Compound, Symmetry, Case, observed, Method, Result
α-Zn2BaAs2, Pnma, H_i, -, "r2SCAN, against HSE06's band edges", "donor ionization energy 0.55 eV; distance of the deepest charge transition level from the closer band edge 0.22 eV; acceptor level position above Ev 0.22 eV; ΔE_form(H_i, q = +1) at the VBM 1.46 eV"
tetragonal Hf2GeSiO8, I-4, -, -, HSE06 hybrid DFT, electronic contribution to the dielectric constant 3.98; frequency of the softest optical mode at the Brillouin-zone center 146 cm-1; highest optical phonon frequency for q → 0 including the nonanalytic term 964 cm-1
orthorhombic CdHg2Te3, Imm2, -, -, r2SCAN+rVV10, formation enthalpy -0.3 eV atom⁻¹
tetragonal Ag3La20RbS32(001), I-4, -, -, r2SCAN meta-GGA, surface energy 0.7 J/m²
orthorhombic Cu2TlO2, Imma, -, -, "a learned potential, on slabs that it relaxed and DFT didn't", "mean surface energy γ of the equilibrium morphology (slabs relaxed by ML force field, not by DFT) 0.754 J/m²; Wulff area fraction of the main facet family from slabs relaxed with a machine-learning potential but not with DFT 27 %; equilibrium crystal shape (ECS) flatness (slabs relaxed by ML potential, not DFT) 1.02; equilibrium crystal shape (ECS) elongation from MLFF-relaxed slabs without DFT relaxation 1.05; sphericity Ψ of the Wulff construction from slabs optimized with a machine-learned interatomic potential and not with DFT 0.94"
BaCu4As2, R-3m, (10-11) surface, -, DFT (PBEsol), surface energy 0.8 J/m²
Pr3Cu4Sn4, Immm, -, -, r2SCAN meta-GGA, volume 22 Å³/atom
trigonal BiLi5, P-3m1, -, -, r2SCAN meta-GGA, elongation ratio of the Wulff shape 1; flatness of the Wulff polyhedron 1.083; largest {hkl} Wulff area fraction 24 %; mean surface energy of the equilibrium morphology 0.54 J/m²; nanoparticle formation energy (size 5 nm) -0.322 eV atom⁻¹; sphericity Ψ of the equilibrium particle shape 0.96
trigonal InSiTe3, P-31m, -, -, rev-vdW-DF2, formation enthalpy -0.2 eV atom⁻¹
spinel CdFe2O4, Fd-3m, -, -, r2SCAN+U, magnetization M 0.0 μB per atom
orthorhombic Sc6Ba5O14, Cmc21, H_i, -, "r2SCAN, against HSE06's band edges", "donor ionization energy 1.91 eV; acceptor level position above Ev 3.15 eV; distance of the deepest charge transition level from the closer band edge 1.91 eV; ΔE_form(H_i, q = +1, EF = E_VBM) for a H2 gas reservoir -2.01 eV"
hexagonal Bi2NiHo6(10-10), P-62m, -, -, r2SCAN meta-GGA, E_vac − EF 3.3 eV
tetragonal manganese disilicide(102), P4/mmm, -, -, r2SCAN meta-GGA, E_vac − EF 4.6 eV
trigonal Sn2CuSb3, P3m1, -, -, r2SCAN+rVV10, density 6.70 g cm⁻³; energy above the lowest-energy combination of other phases 104 meV per atom; cohesive energy Ec 3.15 eV atom⁻¹; electronic DOS g(EF) 0.46 per eV per atom
tetragonal Ca2Ge7O16, P-4b2, -, "optical gap = 5.5 eV (powder, diffuse reflectance)", HSE06 hybrid DFT, calculated min. direct gap 5.09 eV; calculated Eg (with SOC) 5.06 eV
K2NiF4-type dicalcium silicate(114), -, -, -, r2SCAN meta-GGA, surface energy 1.1 J/m²
double perovskite ScSr2SbO6, P21/c, -, -, HSE06 hybrid DFT, calculated band gap 5.7 eV
tetragonal Al4CoLu2Si2, I4/mmm, -, -, r2SCAN meta-GGA, volume 17 Å³/atom
rhombohedral CuGePSe(0001), R3m, -, -, r2SCAN meta-GGA, surface energy 0.6 J/m²
orthorhombic Ga3Cu2Hf2(041), Cmcm, -, -, r2SCAN meta-GGA, E_vac − EF 3.9 eV
triclinic InMg8Sb7F40, P1, -, -, r2SCAN meta-GGA, K0 50 GPa
cubic yttrium zirconate, Fd-3m, -, -, HSE06 hybrid DFT, calculated band gap 4.4 eV
orthorhombic CuGeAsSe, Pmn21, -, -, HSE06 hybrid DFT, calculated min. direct gap 0.34 eV; calculated Eg (with SOC) 0.31 eV
orthorhombic Ga2Sr2O5, Pbca, -, -, r2SCAN meta-GGA, shear elastic modulus 41 GPa; elastic modulus (E) 102 GPa